Computed values

| crystal | case | functional | remark | net Rh gain per ALD cycle at a substrate temperature of 100 °C [atoms/nm²] | net Rh gain per ALD cycle at a substrate temperature of 200 °C [atoms/nm²] | net Rh gain per ALD cycle at a substrate temperature of 300 °C [atoms/nm²] | net Rh gain per ALD cycle at a substrate temperature of 400 °C [atoms/nm²] |
|---|---|---|---|---|---|---|---|
| thermal ALD of Rh on Rh(100) from Rh(CH2CHCH2)3, then O3, then H2 | doses: 10 Pa for 2 s then 100 Pa for 10 s then 100 Pa for 10 s, with 5 s purges | a mean-field microkinetic model on rev-vdW-DF2 (worse than guessing on published processes) | this model missed its lab check; the precursor already loosens a ligand as it lands; the model has no sink for the precursor's carbon, so any that stays limits growth; saturation is unsure, as dense layers rebuild the surface; self-limited growth | 1.4 | 1.5 | 1.5 | 1.4 |